When the intermediate in the aqueous cleavage of the Y-O bond of Y(OH)2(H2O)-OSi(OH)3 (a cluster model of a silicate of Y) by H2O2 (keeping its O-O bond) (3 further explicit waters, etchant at 1 mol/L, a path on which the metal first binds the new group; at this point: with the bond whole and a new group other than water on the metal) is calculated with B3LYP-D4/C-PCM, the Y-O distance (bond to the leaving group) is 2.273 Å.

When the reaction BHF2* → BHF* + F* on Pt(111) is calculated with optB88-vdW//rev-vdW-DF2 (remark: not checked against measurements), the reaction energy (each species adsorbed separately) is 1.27 eV.

We ran r2SCAN+rVV10 with HSE06 band edges on interstitial Pt in monoclinic diarsenic triselenide (space group #14) (remark: a lower state may be missing; spin-orbit coupling matters here, and is left out; less sure for a partly filled d or f shell) and found that its transition level above valence band (+2/0) is 0.79 eV, its transition level below conduction band (+2/0) is 1.21 eV, its transition level above valence band (0/-2) is 1.62 eV and its transition level below conduction band (0/-2) is 0.38 eV.

We ran LC-ωPBE-D3(BJ)/SMD//B3LYP-D4 on the aqueous cleavage of the Si-H bond of Si(SiH3)F2-H (a cluster model of silicon) by HF2⁻ with NH4⁺ (3 further explicit waters, etchant at 1 mol/L, its parts already together, associative path) (remark: this method missed its lab check; no saddle was found, so a constrained structure stands in for it) and found that its Gibbs energy of the first transition state relative to the separated reactants (Si-F forms, 25 °C) is 32.0 kJ/mol.